formula & space group & case & theory & remark & result & experiment \\
\hline
anhydrite (anhydrous calcium sulfate) & - & - & DFT (r2SCAN) & - & average static dielectric constant 6.7; average polar optical phonon energy ħω_po 60 meV; average phonon energy 60 meV & static permittivity 6.35 (anhydrite, at GHz frequency) \\
FeB2 & Pnma & at 600 K & DFT (r2SCAN) & - & median mean free path of heat carriers 27 nm; thermal-conductivity-weighted median phonon group velocity 5.9 km s⁻¹; κ-weighted median phonon relaxation time 4.2 ps & - \\
tetragonal potassium azide & I4/mcm & free carriers (electrons) & r2SCAN + SOC & - & maximum PF/τ at room temperature 8.0 ×10¹⁰ W/(m K² s); maximum PF/τ at 600 K 27 ×10¹⁰ W/(m K² s); maximum PF/τ at 900 K 43 ×10¹⁰ W/(m K² s) & - \\
Ti3ZrSb2P2 & P3m1 & - & PBEsol + SOC & - & resistivity at room temperature with current parallel to a 34 μΩ·cm; ρ (I ∥ c) at room temperature 41 μΩ·cm & - \\
Zn2SnSiAs4 & I-42m & - & DFT (r2SCAN) & - & enthalpy of formation -0.3 eV/atom & - \\
NiPS3 & C2/m & - & r2SCAN+rVV10 & - & vibrational free energy at 50 K 50 meV/atom; vibrational free energy at 100 K 48 meV/atom; vibrational free energy at 200 K 36 meV/atom; vibrational free energy at 298 K 15 meV/atom; vibrational free energy at 600 K -89 meV/atom; vibrational free energy at 1000 K -284 meV/atom & - \\
alpha-FeSO4 & Cmcm & - & r2SCAN+U & - & square root of the per-axis mean-square displacement (MSD) of Fe at 298 K 0.085 Å; square root of the per-axis mean-square displacement (MSD) of S at 298 K 0.073 Å; square root of the per-axis mean-square displacement (MSD) of O at 298 K 0.096 Å & - \\
InScF6 & R-3 & - & DFT (r2SCAN) & - & calculated minimum direct energy gap 6.91 eV & - \\
lanthanum orthovanadate & P4/nbm & hole transport & HSE06 + SOC & - & Seebeck coefficient at 900 K and a carrier concentration of 1e+18 cm⁻³ 869 μV/K; Seebeck coefficient at 900 K and a carrier concentration of 1e+19 cm⁻³ 671 μV/K; Seebeck coefficient at 900 K and a carrier concentration of 1e+20 cm⁻³ 472 μV/K; Seebeck coefficient at 900 K and a carrier concentration of 1e+21 cm⁻³ 274 μV/K & - \\
double perovskite barium indium niobate & - & - & DFT (r2SCAN) & - & high-frequency relative permittivity 4.53; ionic dielectric constant 24.5; real part of the refractive index 2.13; n_max − n_min 0.000; reflectance R (hν < Eg) 0.130; high-frequency polarizability α∞ 18.5 Å³ per formula unit & - \\
CuLaSrTe3 & Cmcm & - & r2SCAN+rVV10 & without LO-TO splitting & highest-frequency Γ mode without LO–TO splitting 158 1/cm & - \\
Ag2KSbS4 & I-42m & - & r2SCAN+rVV10 and r2SCAN & - & wavenumber of the most intense infrared band 379 1/cm; highest infrared intensity among the vibrational modes 462 km/mol; total integrated IR intensity 1543 km/mol; maximum polar-mode LO frequency ωLO 392 1/cm & - \\
Sr6N2Te3 & I4/mmm & free carriers (electrons) & r2SCAN + SOC & The undoped crystal's own electrons and holes change the coefficient by 10 μV/K or more up to 10¹⁸ per cm³ at 900 K, and the second set's often at heavier doping and lower temperature too. Those values hang on the gap, and on giving electrons and holes the same relaxation time. r2SCAN usually makes a gap too narrow. HSE06 gives these bands a gap of 1.59 eV & Seebeck coefficient at 900 K and a carrier concentration of 1e+18 cm⁻³ -558 μV/K; Seebeck coefficient at 900 K and a carrier concentration of 1e+19 cm⁻³ -443 μV/K; Seebeck coefficient at 900 K and a carrier concentration of 1e+20 cm⁻³ -249 μV/K; Seebeck coefficient at 900 K and a carrier concentration of 1e+21 cm⁻³ -75 μV/K & - \\
PtSeS & C2/m & 600 K & r2SCAN+rVV10 & - & lattice contribution to the thermal conductivity 26 W/(m K); isotopically pure lattice thermal conductivity 27 W/(m K); lattice thermal conductivity of a polycrystal with 100 nm grains 13 W/(m K); thermal diffusivity α (lattice only) 14 mm²/s; volumetric heat capacity at constant volume 1.89 MJ/(m³ K); Cv-weighted anharmonic phonon linewidth as % of frequency 0.74 & - \\
cristobalite-type boron orthophosphate & I-4 & - & DFT (r2SCAN) & - & vibrational free energy at 50 K 121 meV/atom; vibrational free energy at 100 K 120 meV/atom; vibrational free energy at 200 K 116 meV/atom; vibrational free energy at 298 K 108 meV/atom; vibrational free energy at 600 K 58 meV/atom; vibrational free energy at 1000 K -56 meV/atom & - \\
AlGaF6 & R-3 & - & DFT (r2SCAN) & - & constant-volume specific heat (Cv, 298 K) 0.733 kJ/(kg K) & - \\